Crystal & Space group & Theory & Theoretical electronic band gap [eV] \\
\hline
hexagonal YAuO2 & P6_3/mmc, hexagonal & GW (G0W0 from PBE) & 3.7 \\